Computed values

Within rev-vdW-DF2, the reaction N2O* → N2* + O* on Mo(110) precovered with 1.7 C6H6 per nm² (1.75 nm² cell) is found to have a N-O distance in the transition state (breaking bond) of 1.68 Å, a magnitude of the transition state's imaginary frequency (rigid slab) of 345 cm-1, a net Bader charge on the adsorbate in the transition state of -1.76 e and a zero-point correction to the forward barrier of -0.03 eV.